DFT results

When cubic Sr2FeMoO6 is calculated with PBEsol, the energy of formation is -2.42 eV/atom.

We ran PET-OMat-S (machine-learned potential) on AgPAsN [No. 24] and found that its energy of formation is 0.11 eV/atom.

When the magnesium palladium boride Mg2Pd6B [No. 225] is calculated with rVV10 (remark: doubtful: it includes the strain energy of another functional's geometry), the energy of formation is -0.53 eV/atom.

We ran PBEsol on LaBiO3 [C2/m] and found that its energy of formation is -2.34 eV/atom.